Simulation summary

At the DFT (r2SCAN) level, a Zn atom (bonded to 4 O at 1.89 to 1.96 Å) in amorphous InGaZnO4 of low density (4.75 g/cm³) (defect-free, quenched sample 8) (remark: such values missed their lab check; a learned potential made the glass) shows a quadrupole coupling C_Q of ⁶⁷Zn of 14.2 MHz and a field-gradient asymmetry η of 0.61.